Calculated properties

r²SCAN predicts that Mg3Pd4Zn (space group I4/mmm) has a superconducting critical temperature T_c at μ* = 0.10 of 0.00 K and a superconducting critical temperature T_c at μ* = 0.16 of 0.00 K.